hexagonal Mo1 S4 W1 (P-6m2, no. 187), Cr<sub>Mo</sub>, 1/4 substitution by PBE+D3(BJ) (remark: doubtful) → lattice parameter a 3.137 angstrom, lattice constant c 12.07 angstrom, avg. dopant–NN distance (6 neighbors) 2.321 angstrom, relative change in volume per atom -1.110 %
triclinic S3 Sb4 Te3 (P-1, no. 2), neutral V<sub>Sb</sub> (6-fold site), 30-atom host supercell, chemical potentials taken from the elemental phases by MACE-MPA-0+D3(BJ) (machine-learned potential) → E<sub>form</sub> 0.9 eV
D0a Cu<sub>3</sub>Al by DFT (LDA) → density of states within about 0.2 eV of the Fermi energy 0.326 states/eV per atom
LiFeP (P4/nmm), Cd substituting for Li, 25% Cd by DFT-PBEsol (remark: doubtful) → lattice constant c 5.799 angstrom, avg. dopant–NN distance (9 neighbors) 2.773 angstrom, relative change in volume per atom 2.857 %
orthorhombic B2 C1 Si1 Zn1 (Pmn2<sub>1</sub>, no. 31) by PET-MAD-S 1.6 (machine-learned potential) (remark: doubtful: it relaxed to a cell whose proportions differ from the given one's by over 8%) → V/N 13 Å3/atom
orthorhombic Al1 Cl1 O1 (Pmmn, no. 59) by optB86b-vdW → calculated minimum direct band gap 6.184 eV
monoclinic C3 Nb4 Ta2(110) surface (C2/m, no. 12), 5.9 Å thin film by DFT (LDA) → density of states within about 0.2 eV of the Fermi energy 0.687 states/eV per atom
Pt5ZnP (P4/mmm), C substituting for P, 1 in 4 by DFT-PBE → lattice constant c 6.993 angstrom, avg. dopant–NN distance (8 neighbors) 2.453 angstrom, relative change in volume per atom -0.401 %